Computed values

We ran HSE06 on the neutral S vacancy (next to 1 Mg and 3 Zn) in Mg<sub>3</sub>Zn<sub>3</sub>S<sub>2</sub>Te<sub>4</sub> in Cm, monoclinic (36-atom cell) and found that its calculated max. energy gap near E<sub>F</sub> is 2.271 eV and its calculated energy gap between occupied and unoccupied states is 2.271 eV.
We ran TPSSh on open-framework silicon (Si24) in Cmcm, orthorhombic and found that its calculated max. energy gap near E<sub>F</sub> is 0.986 eV and its calculated energy gap between occupied and unoccupied states is 0.986 eV. Experiment gives it a band gap of 1.3 eV (orthorhombic o-Si24 (CAS zeolite type), quasidirect, approximate).
When a substitutional Fe impurity at the Mg site in double perovskite MgLa<sub>2</sub>GeO<sub>6</sub> (1 in 4) is calculated with HSE06, the calculated max. energy gap near E<sub>F</sub> is 3.658 eV, the calculated energy gap between occupied and unoccupied states is 3.658 eV, the total magnetic moment per cell is 4 Bohr magnetons and the max. atomic spin moment m<sub>s</sub> is 3.568 Bohr magnetons.
We ran r2SCAN on the neutral Br vacancy (site 2 of 3) in Rb<sub>2</sub>CuBr<sub>3</sub> in Pnma, orthorhombic (48-atom cell) (remark: doubtful: the cell, or its vacuum, may be too small for this result) and found that its calculated max. energy gap near E<sub>F</sub> is 1.847 eV and its calculated energy gap between occupied and unoccupied states is 0.000 eV.